Simulation summary

- GaSb in F-43m, under a constant hydrostatic pressure of 4 GPa, in tension along [100], other stresses relaxed, stress and strain counted from the hydrostatic state: PBEsol (remark: not checked against measurements) theoretical tensile strength, taken at the first true-stress peak 13.0 GPa, engineering tensile strain at peak stress 23.8 %
- pentatitanium trisilicide in P6_3/mcm, Mn5Si3-type structure, in tension along [10-10], other stresses relaxed: r²SCAN (remark: this method missed its lab check; in r2SCAN an instability sets in before the peak) theoretical tensile strength, taken at the first true-stress peak 31.0 GPa, ideal strength to Young's modulus ratio 0.124
- Sc in place of Cu at a Σ5 symmetric tilt grain boundary in FCC Cu (boundary plane (210), tilt axis [001]), one Sc atom per 0.14 nm² of boundary, pulled along its normal at 0 K with the lateral lattice held, 30-site bicrystal 3.6 Å across at its narrowest with boundaries 12 Å apart: RPBE (remark: not checked against measurements; a rearranged structure's, as it gave way in part first, so it may depend much on the loading steps; usually a few % past an instability) maximum normal stress in a first-principles tensile test 10.6 GPa
- zinc telluride in F-43m, in tension along [100], other stresses relaxed: PBEsol (remark: the same calculation in r2SCAN missed its lab check; in r2SCAN an instability sets in before the peak) theoretical tensile strength, taken at the first true-stress peak 15.5 GPa